Simulation summary

[dielectric-dependent r2SCAN hybrid on r2SCAN geometries] gallium(III) arsenide (space group No. 216), Si substituting for As at the As core of a 30° Shockley partial, Burgers vector 1/6⟨112⟩, line along ⟨110⟩, glide plane (111), core structure: glide set, with its core atoms paired along the line, one defect per 16.0 Å of line (remark: the same calculation in r2SCAN missed its lab check in Si; includes the potential of a charged line, which depends on the cell): defect–dislocation binding energy for q = -1, positive for attraction = 0.65 eV
[RPBE on PBEsol geometries] iridium (space group No. 225), O on an interstitial site at the 90° (edge) 1/2⟨110⟩ dislocation, Burgers vector 1/2⟨110⟩, line along ⟨112⟩, glide plane (111), one defect per 9.4 Å of line (remark: the same calculation in r2SCAN missed its lab check in other metals): dislocation binding energy Eb (Eb > 0 means attraction) = 2.01 eV
[DFT (PBEsol)] molybdenum (space group No. 229), Mo-site Ni impurity at the mixed dislocation (b = 1/2⟨111⟩, character angle 71°), Burgers vector 1/2⟨111⟩, line along ⟨111⟩, glide plane (110), one defect per 8.1 Å of line (remark: the same calculation in r2SCAN missed its lab check in other metals): dislocation binding energy Eb (Eb > 0 means attraction) = 1.35 eV
[HSE06 on r2SCAN geometries] Si (space group Fd-3m), Bi on Si's site at the Lomer edge dislocation, Burgers vector 1/2⟨110⟩, line along ⟨110⟩, glide plane (001), core structure: 5/7 ring, one defect per 15.4 Å of line (remark: the same calculation in r2SCAN missed its lab check; the crystal between the cell's cores is strongly sheared): defect–dislocation binding energy for q = +1, positive for attraction = 0.92 eV
[dielectric-dependent r2SCAN hybrid on r2SCAN geometries] silicon carbide (space group No. 186), Al_Si at the Si core of the basal-plane 90° Shockley partial dislocation, 4H polytype, Burgers vector 1/3⟨1-100⟩, line along ⟨11-20⟩, glide plane (0001), core structure: glide set, with the double-period reconstruction, one defect per 12.3 Å of line (remark: the same calculation in r2SCAN missed its lab check in Si): defect–dislocation binding energy for q = -1, positive for attraction = 0.59 eV
[HSE06 on r2SCAN geometries] indium(III) phosphide (space group No. 216), Be substituting for In at the In core of a 90° Shockley partial, Burgers vector 1/6⟨112⟩, line along ⟨110⟩, glide plane (111), core structure: glide set, with the double-period reconstruction, one defect per 16.7 Å of line (remark: the same calculation in r2SCAN missed its lab check in Si; includes the potential of a charged line, which depends on the cell): defect–dislocation interaction energy, attraction counted as positive, Fermi energy 0.82 eV above the valence band edge = 0.90 eV, defect–dislocation interaction energy, attraction counted as positive, Fermi energy 1.35 eV above the valence band edge = -0.07 eV
[dielectric-dependent r2SCAN hybrid on r2SCAN geometries] gallium(III) nitride (space group No. 186), Mg_i at the ⟨c⟩ screw threading dislocation core, Burgers vector [0001], line along [0001], lowest core structure found, one defect per 10.4 Å of line (remark: the same calculation in r2SCAN missed its lab check in Si; the core shifts or is rebuilt, so it depends on the defects' spacing): binding energy to the dislocation (positive = attractive) for a mid-gap Fermi level, charge state 0 at the core and +2 in the bulk = 2.56 eV
[RPBE on PBEsol geometries] tantalum metal (space group No. 229), Ti_Ta at the 1/2⟨111⟩ screw dislocation, Burgers vector 1/2⟨111⟩, line along ⟨111⟩, one defect per 8.5 Å of line (remark: the same calculation in r2SCAN missed its lab check): dislocation binding energy Eb (Eb > 0 means attraction) = 0.15 eV